Simulation summary

oxygen vacancy near the a-HfO₂/a-SiO₂ interface (depth in a-HfO₂ = 0.3 Å, relative to interface 1) was studied in TASK (remark: one site in one model; shallow levels aren't counted; a lower structure may be missing), where its equilibrium charge state at EF = EC in a-HfO₂ equals -2 e.